Calculated properties

According to PBEsol on HSE06 geometries, interstitial N in cubic indium sesquioxide (charge +2, spin 1/2, about C1 symmetry, nucleus: In with 6 O at 2.10 to 2.27 Å, 2.85 Å from the atom with the most spin) has a quadrupole coupling eQVzz/h of ¹¹⁵In of 210 MHz and a net spin on the atom (in its Voronoi cell) of 0.007 electrons. According to DD-PBE0 on HSE06 geometries, W substituting for Ga in IGZO (InGaZnO₄) (P2/m, #10) (Ga and Zn ordered in rows, charge +2, spin 1/2, about Cs symmetry, nucleus: In with 6 O at 2.15 to 2.32 Å, 3.73 Å from the atom with the most spin) (remark: sensitive to the k-mesh) has a quadrupole coupling eQVzz/h of ¹¹⁵In of 221 MHz and a net spin on the atom (in its Voronoi cell) of 0.006 electrons.